Simulation summary

## a-GeS2, one CO molecule, bottleneck of one cell, d(center–nearest atom) = 2.46 Å in the unperturbed host, guest–host d_min = 3.00 Å for O···S
rev-vdW-DF2 on r2SCAN+rVV10 geometries results
remark: not checked against measurements; a learned potential made the glass
energy barrier for permeation from the gas phase to the highest saddle point on the most favourable path through the glass: 0.41 eV
ETS − E_min for diffusion (TS: highest point of the easiest path through the glass, min: lowest-energy site): 0.53 eV

## amorphous In-Zn-O with In:Zn = 1:5, O atom (neighbours Zn at 1.95 Å (which has 4 O), Zn at 1.99 Å (4 O), Zn at 1.99 Å (4 O), Zn at 2.05 Å (5 O)), quenched sample no. 5, free of defects, convolved with a 1 eV broadening function, energies calibrated on the observed peak of ZnO
r2SCAN with a full core hole results
remark: not checked against measurements; a learned potential made the glass
O K-edge σ_abs at peak 1 of 3: 1.15 Mb
O K-edge absorption cross section at the 2nd of 3 peaks: 0.75 Mb
oxygen K-edge X-ray absorption cross section at peak 3 of 3: 0.49 Mb

## bare hexagonal La2O3(0001), gain peak (mostly the C-H stretch of CH3 bonded to N; the higher in wavenumber of 2 such) in the infrared difference spectrum (after less before, reacting groups only, field normal to the surface, 20 cm-1 line width) of the step SiMe3(NMe2) → SiMe3* + NMe2*, slab model with a cell area of 1.2 nm²
r2SCAN+rVV10 results
remark: not checked against measurements; the product may have lower forms
IR intensity gained per cell (single-line equivalent at equal height): 26 km/mol

## aqueous conversion of [Pt(C2H7NO)2]²⁺ (square planar, singlet, ligand bound by 2 alcohol OH and 2 amine N, protonated at coordinated alcohol O ×2) to [Pt(C2H7NO)2(H2O)]²⁺ (square planar, singlet, ligand bound by 1 alcohol OH and 2 amine N, protonated at alcohol O and coordinated alcohol O), balanced by liquid water; ligand, in any protonation state: ethanolamine
ωB97M-V/SMD//B3LYP-D4 with 12 explicit outer waters and a learned potential's vibrations results
remark: not checked against measurements; unsure by about 10 kJ/mol
standard ΔG at 25 °C: 7.0 kJ/mol

## reaction Co(CH3CH(CH3)NCHCNCH(CH3)CH3)(iPr-dad)* → Co(iPr-dad)* + CH3CH(CH3)NCHCNCH(CH3)CH3* on Co/Si-terminated CoSi2(110), iPr-dad: 1,4-diisopropyl-1,4-diazabutadiene
RPBE//rev-vdW-DF2 results
activation energy from the adsorbed reactant: 1.21 eV

## substitutional Hf on the Ni site in amorphous Ni50Zr50, site-averaged
PBEsol on r2SCAN geometries results
remark: the same calculation in r2SCAN missed its lab check; a learned potential made the glass; some hops differ from the host atom's; only 1 site gave a value; sites were chosen for an easy hop of the host's atom
difference in vacancy-mediated diffusion activation energy from Ni self-diffusion, taken as barrier difference less vacancy binding energy: -0.51 eV

## α-alumina (R-3c), pair made of a magnesium atom occupying an aluminum lattice site and a magnesium atom occupying an aluminum lattice site, lowest-energy structure taken separately for each charge
HSE results
remark: not checked against measurements
acceptor level (−/0) above Ev: 0.86 eV
pressure coefficient of the (0/-1) charge transition level with respect to the valence band edge: -2 meV/GPa
pressure coefficient of EC − ε(0/-1): 53 meV/GPa

## gas-phase formation of NiHCl and GeH3Cl from NiCl2 and GeH4 via ligand exchange
transition-state theory with Eckart tunneling on r2SCAN-D4//ωB97X-D3(BJ) results
remark: not checked against measurements
log10(k∞/cm³ molecule⁻¹ s⁻¹) at 100 °C: -21.1
log10(k∞/cm³ molecule⁻¹ s⁻¹) at 200 °C: -18.8
log10(k∞/cm³ molecule⁻¹ s⁻¹) at 300 °C: -17.4
log10(k∞/cm³ molecule⁻¹ s⁻¹) at 400 °C: -16.5

## dimerized Ge(100) slab (2×1 reconstruction, one terminal H per dimer atom), band of the symmetric N-C stretch of CH3 bonded to N (one mode per cell) at the reacting site after the step Ge-H* + SiMe3(NMe2) → Ge-NMe2* + SiHMe3, slab model with a cell area of 1.3 nm²
GGA-PBEsol results
remark: not checked against measurements; the product may have lower forms
absolute IR intensity A per cell (E-field perpendicular to the surface): 17 km/mol

## V_O–H complex near the a-ZrO2/a-Al2O3 interface, a-Al2O3 side of interface 1, d = 0.1 Å
HISS results
remark: one site in one model; the glass itself may hold the carrier; includes a wider rearrangement of the stack; the same calculation in HSE06 missed its lab check
Fermi level above the amorphous ZrO2 VBM at which charge states 0 and -1 have equal formation energy: 5.40 eV

## an extra Ni atom in amorphous SiBCN with 8% H, charge +2, Fermi level at mid-gap, mean over cells' lowest sites
PBEsol on r2SCAN geometries results
remark: not checked against measurements; the glass is a bond-switching model; the guest binds to a flaw of the glass in some cells; an electronic state is unsure; the glass settled further in some cells; this method may prefer other sites
solution energy relative to bulk Ni: 1.07 eV
dissolution energy with respect to a free Ni atom: -4.39 eV

## the transition state of the gas-phase protolysis MoO2(acac)2 + HI → MoO2(acac)I + Hacac, singlet path; Hacac: acetylacetone (enol), acac: acetylacetonate
ωB97X-D3(BJ) results
incipient H–O bond distance: 1.05 Å
BO_Mayer(H–O) of the forming bond: 0.67

## amorphous Ga-Zn oxide (Ga:Zn = 1:2), O atom (bonded to 1 Ga and 2 Zn; 2.81 Å from the defect) at interstitial H (charge -1; as H on metal; nearest metals Zn at 1.7 Å, Zn at 1.7 Å, Zn at 2.6 Å, Ga at 2.7 Å and Zn at 2.7 Å)
r²SCAN results
remark: not checked against measurements; a learned potential made the glass; usually not the lowest form at this charge; without the cell's charged background, about 0.2 eV higher per unit of positive charge; with the core hole its sign may differ
initial-state ΔBE(O 1s) vs. the O mean in the defect-free film: -0.07 eV
initial-state ΔBE(O 1s) vs. the same atom without the defect: -0.16 eV

## monoclinic zirconia, pair made of a silicon atom occupying a zirconium lattice site and a scandium atom occupying a zirconium lattice site, lowest-energy structure taken separately for each charge
DD-r2SCAN results
remark: not checked against measurements
lowest principal value of the force dipole tensor at defect charge q = -1, Fermi level at the top of the valence band (positive when it dilates the crystal): -8.1 eV
middle of the three eigenvalues of the elastic dipole P, charge state q = -1, Fermi level pinned at the VBM, P > 0 for expansion: 2.0 eV
P_max(q = -1, EF = E_VBM), largest eigenvalue of the elastic dipole tensor (positive = expansion): 8.6 eV

## ordinary Si-Si bond near the interface between SiO2 and Si(001) (model 3), 1.6 Å into the Si from interface 1, total charge 0, reaction: Si-Si + H2S → Si-SH + H-Si
HISS results
remark: one path at one site in one model; an end point may not be fully relaxed; more than one step, with one saddle converged; not checked against measurements
saddle-point energy relative to the neutral site and H2S at infinite separation: 3.20 eV

## rutile GeO2 (P42/mnm), Ni on Ge's site, charge -1, spin 1/2, about D2h symmetry, nucleus: Ge with 6 O at 1.87 to 1.94 Å, 3.4 Å from the atom with the most spin, mean of 4 alike
DD-PBE0 on HSE06 geometries results
germanium-73 quadrupole coupling constant (QCC): 14.9 MHz
N↑ − N↓ in the atom's Voronoi cell: 0.001 electrons

## Ta substituted for Si at the (131) twin boundary in TiSi2 (C54 structure), 1.37 solute atoms per square nanometre, a-axis shortest, c-axis longest
LAK + Landauer transport results
remark: the same calculation in r2SCAN missed its lab check on pure metals' clean boundaries; may not be converged
additional specific resistance due to the solute: -0.020 fΩ m²
RA product: 1.89 fΩ m²
average probability of electron reflection: 54.2 %
area-normalized Landauer conductance: 0.2874 ×10¹⁵ S/m²

## bare Mo(110) surface, ordered monolayer of the thiol C6HF5S (R-SH → RS* + ½ H2, R = pentafluorophenyl), 1-molecule cell, 2.86 molecules/nm²
BEEF-vdW on rev-vdW-DF2 geometries results
remark: not checked against measurements
work function of the unfunctionalized surface: 4.79 eV

## substitutional Mg on the Zr site in amorphous Zr41Si11N48, site-averaged
PBEsol on r2SCAN geometries results
remark: not checked against measurements; a learned potential made the glass
substitution energy relative to bulk Mg and bulk Zr: 1.72 eV

## oxygen vacancy near the interface of germanium (001) with Al2O3, interface 1: Al2O3/top Ge(001) face, depth into amorphous Al2O3: 6.0 Å, site coordination: 3 Al
HSE results
remark: one site in one model; shallow levels aren't counted; includes a wider rearrangement of the stack; a lower structure may be missing
defect charge stable across the Ge bandgap: 2 e

## initially bare anatase TiO2(001), after adsorbing 1.6 HBr per nm², removal of one surface atom as H2O(g), 1.28 nm² cell
HSE06//r2SCAN+rVV10 results
remark: not checked against measurements; a rebuilt layer, which a real surface needn't reach; an upper bound; the starting surface has a lower form
minimum removal energy over the sites sampled, any ligands coming from the surface: 1.54 eV

## a-InGaZnO (In:Ga:Zn = 3:2:1), O atom (of a hydroxyl; neighbours Ga at 2.05 Å (which has 6 O), In at 2.26 Å (5 O), In at 2.54 Å (5 O); H at 0.984 Å; 0.98 Å from the defect) at interstitial H (charge +1; as a hydroxyl; nearest metals Ga at 2.4 Å, In at 2.6 Å, Zn at 2.6 Å, Ga at 2.8 Å and In at 3.1 Å), broadened by 1 eV, energy scale aligned to the experimental peak of ZnO
r2SCAN with a full core hole results
remark: such values missed their lab check; a learned potential made the glass
O K-edge onset energy (σ = 0.25 Mb): 532.99 eV
E_centroid (O K-edge XAS, 528–548 eV): 539.03 eV
X-ray absorption peak energy Ep (O K edge, 1st of 3 peaks): 535.9 eV
hν at the 2nd of 3 O K-edge absorption maxima: 538.6 eV
hν at O K-edge XAS peak 3 of 3: 540.9 eV

## α-cristobalite SiO2(101) with 4.9 single silanols per nm², reaction O-H* + SiI4 → O-SiI3* + HI (first ligand exchange), 1.63 nm² cell
HSE06-D3(BJ)//r2SCAN+rVV10 results
remark: r2SCAN+rVV10 missed its lab check on barriers
activation energy from the adsorbed state: 1.10 eV
TS energy relative to isolated reactants: 0.21 eV
Ea,rev (from adsorbed products): 1.33 eV
overall activation energy (maximum energy increase from any state to any later state, including desorption): 1.10 eV

## amorphous In-Zn-O with In:Zn = 5:1, O atom (bonded to 2 In and 1 Zn; 3.86 Å from the defect) at two interstitial H from a split H2 (charge 0; as one H on metal and a hydroxyl; the metals nearest to either H are In at 1.8 Å, Zn at 2.3 Å, Zn at 2.4 Å, In at 2.8 Å and In at 2.8 Å)
LAK on r2SCAN geometries results
remark: such values missed their lab check; a learned potential made the glass
¹⁷O NMR quadrupolar coupling parameter C_Q: 4.22 MHz

## CoCl2(10-14) slab with one more CoCl2 unit, ligand transfer Cl* + Al(CH3)3 → CH3* + AlCl(CH3)2, which hands CH3 to the added Co atom (originally bonded to 4 Cl), in-plane supercell area: 1.49 nm2
r2SCAN+rVV10 results
remark: the saddle covers only part of the step
Bader charge of the reacting Co atom at the transition state: 1.18 e
Bader charge of the reacting Cl atom at the transition state: -0.70 e
Bader charge of the reacting Al atom at the transition state: 2.39 e
Bader charge of the reacting C atom at the transition state: -0.73 e

## ZnO (wurtzite), Na content 25% and Al content 25% of cation sites, fully relaxed, single Zn24Na12Al12O48 SQS, single domain
DFT-LDA results
remark: not checked against measurements
piezoelectric stress coefficient e33: 1.36 C m⁻²
piezoelectric stress coefficient e31: -0.49 C m⁻²
piezoelectric stress coefficient e15: -0.44 C m⁻²
e31,f piezoelectric coefficient of a substrate-clamped film: -1.23 C m⁻²

## O interstitial in amorphous In-Zn-O (In:Zn = 1:1), where, in charge state 0, a peroxide bond joins an O lying 1.96 and 2.09 Å from two Zn atoms to an O lying 2.06 Å from Zn and 2.13 Å from In
DD-PBE0 results
remark: a learned potential made the glass; not checked against measurements, and a related check on crystals missed; one site in one model
transition level (2−/0) below Ec: 0.78 eV
transition level (2−/0) above Ev: 1.75 eV

## wurtzite aluminum nitride, pair made of an yttrium atom occupying an aluminum lattice site and a titanium atom occupying an aluminum lattice site, charge 0, spin 1/2, about Cs symmetry, nucleus: Ti with 4 N at 1.96 to 2.05 Å, part of the defect and with the most spin
PBEsol on HSE06 geometries results
remark: transition-metal guests' couplings missed their lab check; much of the isotropic part may be the PAW potential's error; the orbital term is left out, and may be large
A_iso(⁴⁷Ti): 24.5 MHz

## tantalum disilicide (P6222), free-standing [10-10] nanowire (d = 0.58 nm), 15 atoms/cell, cell formula Ta5Si10
RPBE on rescaled r2SCAN geometries results
remark: this method missed its lab check on elements' work functions; partly reconstructed from the ideal cut
work function: 4.23 eV

## cubic indium phosphide (F-43m), chromium atom occupying an indium lattice site, μ_tot(q = +1) = 2 μB, μ_tot(q = 0) = 3 μB
HSE results
remark: may be a broken-symmetry spin state
mass-weighted lattice relaxation ΔQ between the +1 and 0 charge states: 2.41 amu^½ Å
maximum displacement of any atom between the q = +1 and q = 0 geometries: 0.15 Å

## interstitial Rh in phosphosilicate glass, one P to every eight Si, charge state +2, averaged over the lowest-energy site in each cell
r²SCAN results
remark: this method missed its lab check; the glass is a bond-switching model
NN distance around Rh: 2.03 Å

## V_S–N pair near the amorphous HfO2/1L MoS2 heterointerface, 1.5 Å inside the MoS2 monolayer, measured from interface 1
HSE06+D3(BJ) results
remark: one site in one model; this method missed its lab check
thermodynamic charge transition level ε(+1/0) relative to the valence band maximum of monolayer MoS2: 0.30 eV
thermodynamic charge transition level ε(0/-1) relative to the valence band maximum of monolayer MoS2: 0.90 eV